Simulation summary

Sr3LiSbO6 in R-3c, no. 167, conduction electrons by r²SCAN + SOC → Seebeck coefficient at 600 K (doping 1e+18 per cm³) -474 μV/K, Seebeck coefficient at 600 K (doping 1e+19 per cm³) -279 μV/K, Seebeck coefficient at 600 K (doping 1e+20 per cm³) -111 μV/K
CsCuZrSe3 in Cmcm, holes by r²SCAN + SOC (remark: The undoped crystal's own electrons and holes change the coefficient by 10 μV/K or more up to 10¹⁹ per cm³ at 600 K and up to 10¹⁹ at 900 K, and the second set's often at heavier doping and lower temperature too. Those values hang on the gap, and on giving electrons and holes the same relaxation time. r2SCAN usually makes a gap too narrow. HSE06 gives these bands a gap of 0.95 eV) → Seebeck coefficient at 600 K (doping 1e+18 per cm³) 223 μV/K, Seebeck coefficient at 600 K (doping 1e+19 per cm³) 339 μV/K, Seebeck coefficient at 600 K (doping 1e+20 per cm³) 161 μV/K, Seebeck coefficient at 600 K (doping 1e+21 per cm³) 45 μV/K